- InGaZnO$_4$ (amorphous, quench rate = 270 K/ps), O atom (bonded to 2 Ga and 1 Zn; 1.57 Å from the defect) at interstitial H (charge -1; as a hydroxyl; nearest metals Ga at 2.3 Å, Ga at 2.6 Å, In at 2.9 Å, Ga at 2.9 Å and Zn at 3.0 Å): r²SCAN (remark: such values missed their lab check; a learned potential made the glass; metals trap two of the electrons, and in HSE06 such forms are almost never as stable as charge +1; includes a lasting rearrangement of the glass) ¹⁷O quadrupole coupling constant (C_Q) -2.35 MHz, quadrupolar asymmetry parameter η$_Q$ 0.38